Calculated properties

- BH2 adsorbed on Ru(0001) precovered with 2.5 acac per nm², 1.59 nm² cell, acac: acetylacetonate: rev-vdW-DF2 nearest-neighbour B_ads–Ru_surf distance 2.12 Å, nearest-neighbour H_ads–Ru_surf distance 1.71 Å, longest B–H bond in the adsorbed species 1.39 Å